Calculated properties

Within evGW0@r2SCAN, a neutral H vacancy defect in cubic F3HLi4 (#221) (32-atom host supercell) is found to have a calculated energy of the lowest unoccupied state relative to the highest occupied state of 4.838 eV.

The (11-20) surface of SrCa2Zn2Si2 (R-3m) (8.3 Å film) was studied in DFT (PBEsol), where its workfunction equals 3.22 eV.

hexagonal S4Ta3 (#176) was studied in PET-OMat-S (machine-learned potential) (remark: without LO-TO splitting), where its highest optical phonon frequency at Γ equals 394 cm⁻¹.

Within BEEF-vdW, B-site P (site 1 of 2) in hexagonal B6CrTa2 (#191) (site fraction 1/24) is found to have a DOS within ~0.4 eV of EF of 0.392 states/eV per atom, a DOS spin polarization near EF of 19.38 %, a total magnetization of the cell of 8.291 μ_B and a largest atomic spin magnetic moment of 2.111 μ_B.